Simulation summary

We ran HSE06 on r2SCAN geometries on a Zn atom (neighbours O at 1.94, 1.99, 2.01 and 2.02 Å; nearest metal Zn at 2.92 Å; 2.48 Å from the defect) at interstitial H (charge 0; as H on metal; nearest metals Zn at 1.8 Å, Zn at 1.8 Å, Zn at 2.5 Å, Zn at 2.6 Å and Ga at 2.8 Å) in amorphous InGaZnO4 with a low mass density of 5.53 g cm⁻³ (remark: a learned potential made the glass; the structure isn't a minimum in HSE06; the isotropic part lacks core polarization; this form is never the stable one in HSE06) and found that its ⁶⁷Zn isotropic hyperfine parameter A_iso is -7.5 MHz, its ⁶⁷Zn hyperfine coupling Axx (smallest-magnitude principal value) is -6.8 MHz, its intermediate-magnitude ⁶⁷Zn A-tensor principal component is -7.5 MHz and its largest-magnitude principal component of the zinc-67 hyperfine interaction is -8.2 MHz.